Computed values

compound  symmetry  method  result
magnesium telluride  R3̄m  r2SCAN+D3(BJ)  lowest ω_opt(Γ) (< 0 if imaginary) 63.85 1/cm
SnPbSi2O8  Cmmm  PET-OMat-S (machine-learned potential)  lowest ω_opt(Γ) (< 0 if imaginary) 76.38 1/cm; isotropic average of the lattice thermal conductivity tensor at 300 K 7.782 W m-1 K-1; orientation-averaged phonon thermal conductivity at 300 K for isotopically pure material 7.884 W m-1 K-1